Simulation summary

DFT-HSE06 run on Ba8GeW16O51(TeO3)7 (space group Cm) finished: calculated band gap with SOC = 3.95 eV